Simulation summary

| compound | symmetry | theory | calculated VBM–CBM gap [eV] |
|---|---|---|---|
| NaUTiO5 | C2/c | HSE06 | 3.9 |
| FrMnAs | P4/nmm | HSE06 | 1.2 |
| Bi2MgO5 | P21/c | HSE06 | 2.1 |
| Rb3K2TlBr6 | C2/m | HSE06 | 4.8 |
| Gd(NO3)3·6H2O | P-1 | HSE06 | 5.4 |
| C32H30N10O4S2 | P-1 | r2SCAN+rVV10 | 2.2 |
| Sr3AlBi3 | Cmce | HSE06 | 0.8 |
| KMgScCl6 | P-31c | HSE06 | 5.8 |
| Ca2TeSe | R-3m | HSE06 | 2.3 |
| Ba2Pd3PtAs4 | P-4m2 | r2SCAN | 0.0 |
| Ag6PuF12 | R-3 | r2SCAN | 0.0 |
| ScRhPdSn | F-43m | HSE06 | 0.0 |
| C18H15NO4 | P-1 | HSE06 | 2.7 |
| K2Tl2SnO6 | C2/m | HSE06 | 2.5 |
| Ba3Bi2O6 | P-1 | HSE06 | 4.1 |
| MgPd2PtO6 | Cmmm | HSE06 | 0.5 |
| Zn2CrTa2O8 | P-1 | HSE06 | 2.6 |
| HfS | P63/mmc | r2SCAN | 0.0 |
| Tl2HgPdF6 | Fm-3m | HSE06 | 2.2 |
| NbRuPd2 | Pmma | r2SCAN | 0.0 |
| Ce5CmP6 | C2/m | r2SCAN+rVV10 | 0.0 |
| Pd5Bi2Se2 | C2/m | HSE06 | 0.0 |
| AgGaTeS | I212121 | HSE06 | 1.6 |
| CsBaYCl6 | P-31c | HSE06 | 6.8 |